DFT results

[LDA] HgZnSeS (R3m, No. 160): average volume per atom = 23 A^3/atom
[PBEsol] BaSrZr2O6 (Imm2, No. 44) (remark: doubtful): average volume per atom = 14 A^3/atom